Calculated properties

## SiC in F-43m, Be on Si's site at the C core of the Lomer edge dislocation, Burgers vector 1/2⟨110⟩, line along ⟨110⟩, glide plane (001), core structure: 5/7 ring, one defect per 12.3 Å of line
HSE06 on r2SCAN geometries results
remark: not checked against measurements; the crystal between the cell's cores is strongly sheared
most stable charge state (at the core, Fermi level at mid-gap): 0.00 e
most stable charge state (in the bulk, Fermi level at mid-gap): -1 e
transition level above the bulk valence band (+1/0, at the core): 0.51 eV
transition level above the bulk valence band (0/-2, at the core): 1.27 eV
transition level above the bulk valence band (0/-1, in the bulk): 0.25 eV
transition level above the bulk valence band (-1/-2, in the bulk): 1.24 eV